Q: What does DFT (PBEsol) give for trigonal BaBi2O6 [P-31m, No. 162]?
A: The lowest optical phonon at the zone centre (negative if imaginary) is 84.84 cm⁻¹.

Q: What does DFT (PBEsol) give for tetragonal Nb6WPt [I4/mmm, No. 139]?
A: The lowest optical phonon at the zone centre (negative if imaginary) is 105.0 cm⁻¹.

Task: estimate the DFT (PBEsol) result for monoclinic Ca3Sc2HfAs6 [C2/m, No. 12].
Answer: lowest optical phonon at the zone centre (negative if imaginary) 86.67 cm⁻¹

Task: estimate the PET-OMAD-S (machine-learned potential) result for BaAg3Sb2 [C2/m].
Answer: lowest optical phonon at the zone centre (negative if imaginary) 22.54 cm⁻¹

Task: estimate the PET-MAD-S 1.6 (machine-learned potential) result for monoclinic AuCu2In4 [C2/m, No. 12].
Answer: lowest optical phonon at the zone centre (negative if imaginary) 56.44 cm⁻¹

Task: estimate the MACE-MPA-0 (machine-learned potential) result for monoclinic MgCdZn4O6 [C2/m, No. 12].
Answer: lowest optical phonon at the zone centre (negative if imaginary) 64.83 cm⁻¹

Q: What does optPBE-vdW give for tetragonal MgY2Sc [P4/mmm, No. 123]?
A: The lowest optical phonon at the zone centre (negative if imaginary) is 84.30 cm⁻¹.

Task: estimate the MACE-MPA-0 (machine-learned potential) result for Sc7Co2Se2 [Imm2].
Answer: lowest optical phonon at the zone centre (negative if imaginary) 92.97 cm⁻¹